Simulation summary

Within HSE06, the point defect Ca_Ga in β-Ga2O3 (q = +1, S = 1, 6-coordinate Ga site, mean Ga–O distance 2.00 Å, near-C1 symmetry) is found to have a total spin population on the Ca atoms of 0.00 electrons, a total spin population on the Ga atoms of -0.04 electrons and a total spin population on the O atoms of 2.04 electrons.